SevenNet-0 (machine-learned potential) predicts that Al₂Co₃Si [P4/mmm] has an elastic constant C44 of 111.3 GPa, a Poisson's ratio (Hill average) of 0.334, a longitudinal speed of sound in a polycrystal of 6.785 km/s, a transverse speed of sound in a polycrystal of 3.390 km/s and an elastic Debye temperature of 505.1 K. r2SCAN gives CaAu2AgZn2 [P-3m1] (-1% biaxial strain in the (0001) plane) a lattice constant a of 4.420 Å, a lattice constant c of 6.738 Å, a density of 9.799 g/cm³, a mean distance to the nearest neighbour of 2.710 Å, a shortest distance from Ag to its first shell of neighbours of 2.844 Å and a longest distance from Ag to its first shell of neighbours of 3.369 Å. r2SCAN predicts that AuAsO₄ [I4̄] has a mean electron mass of 2.05 electron masses. rVV10 predicts that 1T-NbTe2 [P-3m1] has a density of states within about 0.2 eV of the Fermi level of 0.720 states/eV per atom and a mean Fermi velocity of 4.083 10⁵ m/s. r2SCAN gives Ni₂MgO₃ [C2/m] an elastic Debye temperature of 701.8 K. rVV10 predicts that Ga2SeS [R3m] (+1% uniaxial strain along [1-100]) has an energy relative to the unstrained cell of 0.627 meV/atom and a uniaxial stress, positive in tension of 0.834 GPa. WC gives InPd₃ [Pm3̄m] (+1.6% strain applied along the [110] axis) (remark: without LO-TO splitting) a top optical phonon of 208 cm⁻¹. HSE06 predicts that CaRhCoP2 [I-4m2] (remark: without LO-TO splitting) has a top optical phonon of 350 cm⁻¹. PBEsol gives Zn₂Mg₂SSe₃ [P3m1] (+2% strain applied along the [112̄0] axis) a calculated smallest direct gap of 1.439 eV. r2SCAN predicts that Cd₂Si₂P₃Sb [C2] has a volume of 23 Å³ per atom. r2SCAN gives scheelite ZrGeO₄ a lowest optical phonon at the zone centre (negative if imaginary) of 169.3 cm⁻¹, a mean lattice thermal conductivity at 300 K of 13.30 W/(m K), a lattice thermal conductivity across the c axis at 300 K of 15.23 W/(m K), a lattice thermal conductivity along the c axis at 300 K of 9.435 W/(m K) and a mean lattice thermal conductivity at 300 K with a single isotope of each element of 13.60 W/(m K). HSE06 gives ScYGe₂O₇ [C2] (-0.8% biaxial strain parallel to (001)) a lattice constant a of 6.739 Å, a lattice constant b of 8.789 Å, a lattice constant c of 4.932 Å, a density of 4.537 g/cm³, a mean distance to the nearest neighbour of 1.818 Å and a shortest distance from O to its first shell of neighbours of 1.741 Å. PBEsol gives Ca2BeN2 [I4/mmm] a volume of 14 Å³ per atom. SevenNet-l3i5 (machine-learned potential) gives La₄Ba₃S₉ [R3] an energy of formation of -2.1 eV per atom. r2SCAN gives Cu₅ZnPt₂ [I4/mmm] a calculated band gap of 0.0 eV. AM05 predicts that In₂ZnTi [P4/mmm] (fixed ScZnIn₂ cell) has a density of states within about 0.2 eV of the Fermi level of 0.403 states/eV per atom.